DFT results

Q: What does r2SCAN+rVV10 give for K3Tl2GaBr6 [#12]?
A: The computed minimum vertical band gap in the presence of SOC is 3.28 eV.

Task: estimate the r2SCAN+rVV10 result for Cs2GeCl5F [#107].
Answer: NN Ge–F separation 1.80 angstrom, NN Ge–Cl separation 2.31 angstrom and NN Cs–Cl separation 3.54 angstrom

Task: estimate the r2SCAN meta-GGA result for CuAuS4 [P21/m].
Answer: c-axis electron effective mass 0.33 m0, electron effective mass m* parallel to the reciprocal axis a* 1.2 m0 and electron m* (∥ b) 2.6 m0

Task: estimate the r2SCAN meta-GGA result for SrCaZnF6 [#163].
Answer: density-of-states mass of conduction electrons 0.56 m0, effective density of states in the conduction band at 300 K 1.1e+19 cm^-3, energy offset of the second conduction band from the first 1.30 eV, hole mass 16 m0, valence band DOS mass 25 m0 and effective density of states at the valence band edge at 300 K 3.2e+21 cm^-3

Q: What does r2SCAN meta-GGA give for SrYAl3O7 [#35]?
A: The occupation n_4d per Y atom is 1.1, the occupied Y 4d band center relative to the valence band maximum is -2.17 eV, the occupation n_3p per Al atom is 0.7, the occupied Al 3p band center relative to the valence band maximum is -2.89 eV, the occupation n_2p per O atom is 5.2 and the occupied O 2p band center relative to the valence band maximum is -1.83 eV.

Task: estimate the r2SCAN+U+rVV10 result for Tl2MnBr2Cl2 [#12].
Answer: EFG Vzz (Br) -10.5 ×10²¹ V/m², bromine electric field gradient (EFG) asymmetry parameter 0.78, magnitude of e²qQ/h at the Br site 78.3 MHz, position of the highest-frequency peak in the bromine NQR spectrum 42.9 MHz, EFG Vzz (Cl) 6.72 ×10²¹ V/m² and chlorine electric field gradient (EFG) asymmetry parameter 0.27

Q: What does r2SCAN meta-GGA give for Ca2Ni3Si2 [C2/m]?
A: The spectral extent of optical hyperbolicity is 0.40 eV and the ⟨ε2^inter⟩ (800–2500 nm) is 25.

Task: estimate the r2SCAN meta-GGA result for Mg2Hf [I4/mmm].
Answer: Fermi-level density of states g(EF) in the presence of SOC 0.44 per eV per atom and binding energy per atom relative to free atoms (SOC included) 3.07 eV atom⁻¹

Q: What does r2SCAN+U shifted to the HSE06 gap give for CrMoSiO6 [P42nm]?
A: The n⊥c (λ = 589 nm) is 2.55 and the refractive index along the c axis at 589 nm is 2.61.

Task: estimate the r2SCAN meta-GGA result for Sr2Mg16Al [#160].
Answer: V/N 25 Å³ per atom

Task: estimate the r2SCAN meta-GGA result for Am5Ru2O12 [#12].
Answer: EFG Vzz (Ru) 3.88 ×10²¹ V/m², ruthenium electric field gradient (EFG) asymmetry parameter 0.52, magnitude of e²qQ/h at the Ru site 43.2 MHz and position of the highest-frequency peak in the ruthenium NQR spectrum 12.4 MHz

Task: estimate the r2SCAN meta-GGA result for K2PdO2 [Immm].
Answer: ΔE(VB1–VB2) 0.75 eV

Q: What does r2SCAN shifted to the HSE06 gap give for Na2LiCuF6 [P21/c]?
A: The n∞ is 1.53, the ε∞ is 2.35, the optical constant n at 589 nm is 1.56, the long-wavelength Δn is 0.005, the optical birefringence at 589 nm is 0.006 and the Abbe number is 23.

Q: What does r2SCAN+rVV10 give for FrAuPo [#51]?
A: The V/N is 42 Å³ per atom.

Q: What does r2SCAN+rVV10 give for K3PmEr2Te6 [C2/m] (remark: 4f levels left out)?
A: The E_above_hull is 2 meV per atom, the theoretical density is 5.39 g/cm3 and the formation energy per atom including spin-orbit coupling is -1.633 eV atom⁻¹.

Task: estimate the r2SCAN meta-GGA result for Ba3In2PuO9 [#164].
Answer: net spin moment 0.0 Bohr magnetons per atom